Calculated properties

With r2SCAN+rVV10, we obtain for the reaction O-H* + MoF6 → O-MoF5* + HF on methylated amorphous SiO2 as a model for SiOCH, with 2.8 Si–CH3 nm⁻² and 1.4 OH nm⁻² (1.45 nm² cell) (remark: one patch of a glass that a learned potential made; the slab may have a lower form) a Bader atomic charge of the O atom taking part in the reaction, at the transition state of -1.38 e, a Bader atomic charge of the H atom taking part in the reaction, at the transition state of 0.70 e, a Bader atomic charge of the Mo atom taking part in the reaction, at the transition state of 3.17 e and a Bader atomic charge of the F atom taking part in the reaction, at the transition state of -0.68 e.